Calculations on Pd diffusing by the vacancy mechanism in Si2Zr [Cmcm, orthorhombic] (on Zr's site, paired with a Zr vacancy, axes c < a < b) with optB86b-vdW on r²SCAN geometries (remark: the same calculation in r2SCAN missed its lab check) yield an activation energy of diffusion at a fixed vacancy concentration of 3.50 eV.